Simulation summary

DFT-r2SCAN gives Zn5Ag7 in C2/m a states at the Fermi level of 0.25 per eV per atom.

r2SCAN+rVV10 gives Na2ErSbTe4 in P2/m (remark: 4f levels left out) an energy above hull of 4 meV/atom, a density of 5.68 g/cm³ and a formation energy with spin-orbit coupling of -1.024 eV/atom.